r2SCAN predicts that Sr3Ni3Ga4 (R3m) has a CIELAB lightness of 76, an a* coordinate in CIELAB color space of 2, a b* coordinate in CIELAB colour space of 4 and a C* of 5.
r2SCAN predicts that ZrPtAg (I4mm) has a CIELAB lightness of 74, an a* coordinate in CIELAB color space of -2, a b* coordinate in CIELAB colour space of 11 and a C* of 11.
r2SCAN predicts that CrMn2Zn (Fm-3m) has a CIELAB lightness of 68, an a* coordinate in CIELAB color space of -7, a b* coordinate in CIELAB colour space of -6 and a C* of 9.
r2SCAN predicts that RhIrZnSi (F-43m) has a CIELAB lightness of 74, an a* coordinate in CIELAB color space of 1, a b* coordinate in CIELAB colour space of -1 and a C* of 1.